At the PET-MAD-S 1.6 (machine-learned potential) level, ordered Y$_{3}$Ru$_{2}$Zn$_{0.5}$Cd$_{0.5}$ (P4/mmm, tetragonal) ([001] axis strained uniaxially by -2.25%) shows a strain energy per atom of 2.916 meV atom⁻¹ and an axial stress under uniaxial loading (tensile positive) of -2.042 GPa.